Simulation summary

r²SCAN+SOC predicts that LaYPt2 (Amm2) has a density of states within about 0.2 eV of the Fermi level of 0.644 states/eV per atom and a mean Fermi velocity of 4.597 10⁵ m/s.

HSEsol gives orthorhombic nickel germanide (-2% uniaxial strain parallel to [001]) a density of states within about 0.2 eV of the Fermi level of 0.185 states/eV per atom, an energy relative to the unstrained cell of 2.267 meV/atom and a uniaxial stress, positive in tension of -2.852 GPa.

PET-OMAD-S (machine-learned potential) gives monoclinic TiNbTaN3 (Cm, No. 8) a volume of 10 Å³/atom.

r2SCAN meta-GGA predicts that hexagonal potassium dichloroiodate (P6_3/mmc, No. 194) has a hole mass (harmonic mean over directions) of 1.929 m_e.

r2SCAN meta-GGA predicts that monoclinic Ag2ZnGeS3Se (Cm, No. 8) has a lowest optical phonon at the zone centre (negative if imaginary) of 43.16 cm⁻¹.

HSE06 hybrid DFT predicts that cubic chromium monogermanide (P2_13, No. 198) (+1.5% equibiaxial strain in (001)) (remark: doubtful; without LO-TO splitting) has a highest zone-center phonon frequency of 229 cm-1.

DFT (PBEsol) predicts that monoclinic ordered Mg0.2Hg0.8S0.2Se0.2Te0.6 (Cm, No. 8) (remark: without LO-TO splitting) has a highest zone-center phonon frequency of 307 cm-1.

r2SCAN meta-GGA gives Cu2TeS (Cmc21) (on the lattice of Ag2TeS) (remark: doubtful: a control may not isolate what it is meant to, or may not be quite as described; without LO-TO splitting) a highest zone-center phonon frequency of 292 cm-1.

rSCAN gives tetragonal ordered Fe3Al0.5Ga0.5Si2 (I4/mmm, No. 139) (-1.5% uniaxial strain parallel to [001]) a density of states within about 0.4 eV of the Fermi level of 0.571 states/eV per atom.

r²SCAN0 predicts that Cu2In4BiSbTe4 (C222) has a volume of 32 Å³/atom.

vdW-DF3-opt2 gives cubic In3BN4 (P-43m, No. 215) (at a pressure of 3 GPa) a volume of 12 Å³/atom.

r2SCAN meta-GGA predicts that tetragonal ordered Mg0.5Cd0.25Zn0.25O (P-4m2, No. 115) (+1% equibiaxial strain in (001)) has a lattice constant a of 3.341 Å, a lattice constant c of 9.243 Å, a density of 4.673 g/cm³, a mean distance to the nearest neighbour of 2.005 Å, a shortest distance from Zn to its first shell of neighbours of 1.991 Å and a longest distance from Zn to its first shell of neighbours of 1.991 Å.

r²SCAN+rVV10 gives PdAlF6 (C2/m) (remark: doubtful: two programs disagree under rVV10) a lattice constant b of 8.216 Å.

r2SCAN meta-GGA predicts that Ba2Mg3In (R-3m) (on the lattice of Ba2Mg3Al) has a lowest optical phonon at the zone centre (negative if imaginary) of 79.65 cm⁻¹.

r2SCAN meta-GGA gives orthorhombic HfGe (Cmcm, No. 63) a volume of 18 Å³/atom.

r2SCAN meta-GGA predicts that tetragonal silver gallium selenide (P-4m2, No. 115) (+2.4% uniaxial strain parallel to [110]) has a lowest optical phonon at the zone centre (negative if imaginary) of 39.86 cm⁻¹, a mean lattice thermal conductivity at 300 K of 1.603 W/(m K), a lattice thermal conductivity across the c axis at 300 K of 1.882 W/(m K), a lattice thermal conductivity along the c axis at 300 K of 1.045 W/(m K) and a mean lattice thermal conductivity at 300 K with a single isotope of each element of 1.613 W/(m K). Measurements on unstrained AgGaSe2 (I-42d) find a thermal conductivity of 1.1 W/(m K) (single crystal, in the basal plane) and a thermal conductivity of 1 W/(m K) (single crystal, along c). Measurements on unstrained AgGaSe2 (chalcopyrite, I-42d) find a thermal conductivity of 1 W/(m K).